scandium hafnium phosphide (ScHfP2) (I41/amd, #141) / DFT-PBEsol / lowest q = 0 optical phonon frequency ν_opt (minus sign if imaginary): 91.61 cm^-1
Co7Pd4Ni3 intermetallic (P3m1, #156) / DFT-HSE06 / electronic DOS in a window of about ±0.4 eV centered on the Fermi energy: 0.329 states/eV per atom / spin polarization near the Fermi level: -25.73 % / largest on-site spin moment: 2.330 μB
Ca5SbP2 (Fmmm, #69), S-for-P substitution, 1 in 8 / DFT-HSE06 / substitution energy E_sub: -1.16 eV
Nb2W5C2N5 (P-6m2), P substituting for N (site 3 of 3), 6.67% P / r2SCAN+rVV10 / electronic DOS in a window of about ±0.4 eV centered on the Fermi energy: 0.321 states/eV per atom
Sc4PdGa3 intermetallic (Pmm2, #25), neutral missing Pd atom, 32-atom cell, from the pure elements / MACE-MPA-0 (machine-learned potential) / E_form: 2.46 eV
HfTi3Mo4N4 (I4mm) / DFT-HSE06 / calculated bandgap: 0.00 eV
TaPt intermetallic (P4/nmm, #129), neutral Ta antisite on the Pt site, 32-atom cell / DFT-r2SCAN / electronic DOS in a window of about ±0.4 eV centered on the Fermi energy: 0.568 states/eV per atom
iron silicide (FeSi2) (Cmce, #64), Li-for-Fe substitution (site 1 of 2), 1 in 8 / DFT-r2SCAN / calculated energy gap between occupied and unoccupied states: 0.066 eV
La3Pt3P2, (001) film, about 8 Å thick (on the ordered crystal's own axes), with Pd for the outermost Pt / DFT-r2SCAN / electronic DOS in a window of about ±0.2 eV centered on the Fermi energy: 0.416 states/eV per atom
vanadium platinum sulfide (VPtS4) (C2/m, #12) / r2SCAN+rVV10 / electronic DOS in a window of about ±0.4 eV centered on the Fermi energy: 0.308 states/eV per atom / spin polarization near the Fermi level: 58.72 % / largest on-site spin moment: 1.162 μB
cobalt boride (CoB) (I41/amd, #141), Fe-for-Co substitution, 1 in 16 / DFT-PBEsol / unit cell dimension a: 2.915 Å / lattice parameter c: 14.33 Å / ⟨d_NN⟩ (dopant site, 7-fold coordination): 2.112 Å / volume change per atom: 0.175 %
AgAu7Sn8Sb8 (P1) / PET-MAD-S 1.6 (machine-learned potential) (remark: doubtful: the cell and its end members may not have kept one structure) / mixing energy relative to AuSnSb and AgSnSb in the Pbca structure: 5.997 meV per atom
YTi2Al4 intermetallic (I4/mmm, #139), neutral N in an interstitial position, 28-atom cell / DFT-r2SCAN / electronic DOS in a window of about ±0.4 eV centered on the Fermi energy: 0.725 states/eV per atom
Mn5Co intermetallic (P-62m, #189) / PET-OMat-S (machine-learned potential) (remark: without LO-TO splitting) / maximum zone-center phonon frequency (no LO-TO splitting): 296 cm^-1
ScZr5Zn4 intermetallic (P4/mmm, #123) / DFT-r2SCAN / formation enthalpy: -0.23 eV atom⁻¹
Sc3NiAl5 intermetallic (P-62m, #189), (10-10) facet, 17.3 Å film / optB86b-vdW / electronic DOS in a window of about ±0.2 eV centered on the Fermi energy: 0.602 states/eV per atom
In4GaN5 (I-4), C substituting for N (next to 4 In), 1 in 15 / SCAN+rVV10 (remark: doubtful: it includes the strain energy of another functional's geometry) / substitution energy E_sub: 3.44 eV
Co4NiCu intermetallic (P3m1, #156), (11-20) facet, 4.9 Å film / DFT-HSE06 / calculated bandgap: 0.00 eV
silver lead tin chloride (Ag2PbSnCl6) (R3, #146), neutral Ag antisite on the Cl site (site 2 of 2), 30-atom cell, from the pure elements / DFT-r2SCAN / E_form: 3.19 eV
Ca2La3Sn3 (P63/mcm), neutral La vacancy, 32-atom cell / vdW-DF-cx / electronic DOS in a window of about ±0.4 eV centered on the Fermi energy: 0.517 states/eV per atom
Ti8CO4 (P-4m2, #115), neutral missing Ti atom (next to 4 O), 26-atom cell, from the pure elements / MS-PBEl (remark: doubtful: it includes the strain energy of another functional's geometry) / E_form: 1.06 eV
Na3Sr3AsSb2 (P-62m, #189) / DFT-r2SCAN / volume per atom: 30.5 Å3/atom
AlB2N3, O substituting for N in a sheet, 8.33% O / TASK / electron affinity: 1.42 eV
Ra2TeH2 (I4/mmm), (101) surface, 12.7 Å film / DFT-HSE06 / calculated bandgap: 2.16 eV